Computed values

Task: estimate the r²SCAN result for Ba2Zr6O13 [C2/m].
Answer: plasma energy ħω_p 1.90 eV, rms Fermi velocity ⟨v_F²⟩^(1/2) 5.36 ×10⁵ m/s, bulk resistivity × electron mean free path 73.7 ×10⁻¹⁶ Ω m², smallest principal plasma frequency 0.15 eV, Drude plasma energy (maximum over directions) 3.27 eV and ρ × λ (best axis) 24.9 ×10⁻¹⁶ Ω m²

Task: estimate the r2SCAN+rVV10 result for C12H11ClN4O4 [P-1].
Answer: shortest C–C bond length 1.38 Å and d$_{NN}$(C–Cl) 1.73 Å

Q: What does r2SCAN+rVV10 give for ordered Cs$_{0.25}$Na$_{0.75}$SrCl$_3$ [Im$\bar{3}$, No. 204]?
A: The formation enthalpy is -2.57 eV per atom.

Q: What does r²SCAN give for Hf$_2$IrGa [P2$_1$/m, No. 11]?
A: The bulk elastic modulus is 152 GPa.